| compound | space group | system | functional | strain along the (001) plane normal [%] |
|---|---|---|---|---|
| BeGe2MgP4 | I-4 | -1.2% biaxial strain in the (001) plane | r²SCAN | 1.073 |